First-principles data

We ran DFT (PBEsol) on tetragonal Sc₅CoGa₄ in P4/mmm (remark: without LO-TO splitting) and found that its highest-frequency Γ mode without LO–TO splitting is 277 cm-1.